Simulation summary

scandium manganese carbide (Sc2Mn17C2) (space group C2/m) | r2SCAN meta-GGA | site-resolved magnetic moment (C): -0.11 μ_B